{"formula": "hexagonal CaTe", "sg": "P6_3/mmc", "xc": "rev-vdW-DF2", "density [g/cm³]": 4.34, "experiment": "CaTe (B1, Fm-3m): density 4.33 g/cm³"}
{"formula": "KCo4Ga6", "sg": "Cmmm", "xc": "r2SCAN", "density [g/cm³]": 6.11, "energy above competing phases [meV/atom]": 148, "cohesive energy [eV/atom]": 3.40, "states at Fermi level [per eV per atom]": 0.41}
{"formula": "monoclinic Zr4Ni3Ge", "sg": "Pm", "xc": "PBEsol", "density [g/cm³]": 7.55, "energy above competing phases [meV/atom]": 71, "states at Fermi level [per eV per atom]": 1.28}
{"formula": "FeCo2As3", "sg": "Pnma", "xc": "r2SCAN", "density [g/cm³]": 8.23, "energy above competing phases [meV/atom]": 114, "cohesive energy [eV/atom]": 3.94, "states at Fermi level [per eV per atom]": 0.35}
{"formula": "monoclinic Be2Si2SbAs3", "sg": "Pc", "xc": "r2SCAN", "density [g/cm³]": 4.31, "energy above competing phases [meV/atom]": 42, "cohesive energy [eV/atom]": 3.69}
{"formula": "Ca7CuV4O12", "sg": "P3m1", "xc": "HSE06", "density [g/cm³]": 4.23, "energy above competing phases [meV/atom]": 124}
{"formula": "tetragonal LaAlN2", "sg": "I-42d", "xc": "r2SCAN+rVV10", "density [g/cm³]": 5.77, "energy above competing phases [meV/atom]": 170, "cohesive energy [eV/atom]": 5.88}
{"formula": "Ba24Ir(BO3)8P7", "sg": "P-3m1", "xc": "r2SCAN", "density [g/cm³]": 4.87, "energy above competing phases [meV/atom]": 18, "cohesive energy [eV/atom]": 5.53}
{"formula": "tetragonal Mn4BAs2", "sg": "I4/mcm", "xc": "r2SCAN", "density [g/cm³]": 6.71, "energy above competing phases [meV/atom]": 203, "cohesive energy [eV/atom]": 3.79, "states at Fermi level [per eV per atom]": 0.62}
{"formula": "rhombohedral AuScO2", "sg": "R-3m", "xc": "r2SCAN", "density [g/cm³]": 8.24, "energy above competing phases [meV/atom]": 18, "cohesive energy [eV/atom]": 5.71}
{"formula": "trigonal In3TiSe3S2", "sg": "P-3", "xc": "r2SCAN+rVV10", "density [g/cm³]": 4.80, "energy above competing phases [meV/atom]": 20, "cohesive energy [eV/atom]": 3.94}
{"formula": "hexagonal CaMgSbBr", "sg": "P6_3mc", "xc": "r2SCAN+rVV10", "density [g/cm³]": 3.57, "energy above competing phases [meV/atom]": 86, "cohesive energy [eV/atom]": 3.40}
{"formula": "orthorhombic Ca2AuGe3", "sg": "Fmmm", "xc": "r2SCAN", "density [g/cm³]": 6.06, "energy above competing phases [meV/atom]": 4, "cohesive energy [eV/atom]": 3.87, "states at Fermi level [per eV per atom]": 0.13}
{"formula": "tetragonal Ni6InTe2", "sg": "I4mm", "xc": "r2SCAN", "density [g/cm³]": 8.81, "energy above competing phases [meV/atom]": 38, "cohesive energy [eV/atom]": 3.99, "states at Fermi level [per eV per atom]": 0.53}
{"formula": "hexagonal ScVC2", "sg": "P6_3/mmc", "xc": "r2SCAN", "density [g/cm³]": 4.70, "cohesive energy [eV/atom]": 6.63, "states at Fermi level [per eV per atom]": 0.325}
{"formula": "rhombohedral CsNb3O6", "sg": "R-3", "xc": "r2SCAN", "density [g/cm³]": 4.90, "energy above competing phases [meV/atom]": 62, "cohesive energy [eV/atom]": 6.30}